{"formula": "zinc-blende BAs", "case": "Ni dopant on a B site (Ni_B), in its lowest form at each charge", "xc": "DFT-HSE06", "remark": "a charge isn't stable at this strain; not checked against measurements", "transition level above the valence band top at -2% biaxial strain in the (001) plane in the most favourable orientation (-1/-2) [eV]": 1.561, "transition level above the valence band top at +2% biaxial strain in the (001) plane in the most favourable orientation (-1/-2) [eV]": 1.478}
{"formula": "zinc-blende GaP", "sg": "F-43m", "case": "Te on P's site next to a vacancy of Ga, in its lowest form at each charge", "xc": "DFT-HSE06", "remark": "the spin is unsure; it may have changed its form; not checked against measurements", "transition level above the valence band top at -2% biaxial strain in the (001) plane in the most favourable orientation (0/-1) [eV]": 0.485}
{"formula": "zinc-blende ZnS", "case": "Al-H pair (Al_Zn–H_i), in its lowest form at each charge", "xc": "DFT-HSE06", "remark": "the pair may not be bound; it may have changed its form; not checked against measurements", "transition level above the valence band top at -2% biaxial strain in the (001) plane in the most favourable orientation (+2/0) [eV]": 1.341}